First-principles data

1. HfZr2Ti2N5 [R3m], +0.75% biaxial strain in the (0001) plane: GGA-PBEsol mean density of states in a window of roughly ±0.2 eV centred on E_F 0.380 states/eV per atom, direction-averaged in-plane stress σ_ip (positive for tension) 3.538 GPa
2. Nb3Sn [Pm-3m], -1.5% biaxial strain in the (111) plane, other dimensions held: r2SCAN meta-GGA mean density of states in a window of roughly ±0.2 eV centred on E_F 0.919 states/eV per atom, strain energy 11.47 meV per atom, direction-averaged in-plane stress σ_ip (positive for tension) -6.329 GPa
3. SrFeCdBi [I4/mmm]: GGA-PBEsol mean density of states in a window of roughly ±0.2 eV centred on E_F 1.097 states/eV per atom, largest local spin magnetic moment μ_spin 2.140 Bohr magnetons
4. CoNi2Cu2 [R3m]: GGA-PBE mean density of states in a window of roughly ±0.2 eV centred on E_F 0.950 states/eV per atom, degree of spin polarisation around E_F -52.75 %, largest local spin magnetic moment μ_spin 1.655 Bohr magnetons